First-principles data

SrMn2H6 (space group P6/mmm), double counting: fixed, kelvin: 600 | PBEsol+DMFT at 600 K with a fixed double counting, paramagnetic | energy gap from paramagnetic DMFT 0.0 eV | largest persistent on-site moment along one axis in the paramagnetic DMFT solution 3.1 μB | maximum DMFT instantaneous local moment √⟨m_z²⟩ 3.31 μB